Calculated properties

- Na1 S3 Sc2 (space group P$\bar{3}$m1), (0001) surface plane: r2SCAN+rVV10 surface energy σ 0.8 J/m²
- Au1 Ca2 P1 (space group P2$_{1}$/m), temperature: 300: Boltzmann equation in PET-MAD, on a structure that the potential relaxed and DFT didn't average κ$_{L}$ at 300 K (MLIP, BTE) 2.24 W/(m·K), lattice thermal conductivity along the most conductive direction at 300 K from the Boltzmann transport equation with a machine-learned potential 2.30 W/(m·K), smallest eigenvalue of κ$_{lat}$ (ML potential, phonon BTE, T = 300 K) 2.16 W/(m·K), ratio of κ$_{L}$ along the most conductive direction to that along the least conductive at 300 K (Boltzmann transport, ML interatomic potential) 1.07, κ$_{L}$,avg (300 K, isotopically pure, BTE, MLIP) 2.25 W/(m·K), average fractional linewidth Γ/ω at T = 300 K from the phonon BTE with an ML potential 2.14 %
- Bi1 In1 S2 (space group P6$_{3}$/mmc): r2SCAN+rVV10 formation enthalpy -0.6 eV atom⁻¹
- Al2 P4 Sn1 Zn1 (space group I$\bar{4}$2m): r2SCAN meta-GGA crystallographic density D$_{x}$ 3.49 g/cm³, energy above the convex hull of competing phases 3 meV atom⁻¹, cohesive energy of the solid 3.69 eV atom⁻¹